Calculations on an In atom (with a share of the trapped electrons; neighbours O at 2.07 and 2.21 Å; nearest metal Ga at 2.78 Å; 3.59 Å from the defect) at interstitial H (charge -1; as a hydroxyl; nearest metals In at 2.6 Å, Ga at 2.6 Å, Ga at 3.1 Å, In at 3.3 Å and Ga at 3.4 Å) in low-density a-InGaZnO₄ (ρ = 5.53 g/cm³) with HSE06 on r²SCAN geometries (remark: such values missed their lab check, which had only other elements; a learned potential made the glass; metals trap two of the electrons, and in HSE06 such forms are almost never as stable as charge +1) yield a ¹¹⁵In NMR quadrupolar coupling parameter C_Q of -598 MHz and an EFG tensor asymmetry of 0.82.
With rev-vdW-DF2//r²SCAN+rVV10, we obtain for the reaction C8H11O2Si* + H2 → C8H12O2Si + H* at a full inhibitor layer of trimethoxy(phenyl)silane (bound by SiPh(OMe)3 + H* → SiC8H11O2* + CH4O; 2.1 per nm²) on amorphous SiO₂ with 4.1 OH/nm² (surface cell area 1.45 nm²) (remark: r2SCAN+rVV10 missed its lab check on layers' densities and losses; one patch of a glass that a learned potential made; the slab has a lower form) an activation barrier from the adsorbed state of 2.52 eV, an apparent activation energy relative to the separated reactants of 2.48 eV, a ΔE_rxn (separated reactants → adsorbed products) of 1.08 eV, a reaction energy between isolated reactants and isolated products of 1.71 eV and a desorption energy of the gaseous by-product of 0.63 eV.